formula  space group  case  functional  remark  formation energy per atom [eV atom⁻¹]
NbTa2W3  Cmm2  -  r²SCAN  -  -0.02
Ni2PbO4  Fd-3m  -  mBEEF  doubtful: it includes the strain energy of another functional's geometry  -1.14
V4GaSiN2  P-6m2  -  PET-OMat-S (machine-learned potential)  -  -0.80
SrRuO4F  C2/m  -  HSE06  -  -1.65
Li6BiSb  Pmmn  2 + 2 superlattice  r²SCAN  -  -0.70
TiNb3B4  Cm  -  optB86b-vdW  doubtful: it includes the strain energy of another functional's geometry  -0.82
TaRu3Co2  P-6m2  -  SevenNet-0 (machine-learned potential)  -  0.09
LaZnGe2Si  I4mm  -  MACE-MPA-0 (machine-learned potential)  -  -0.36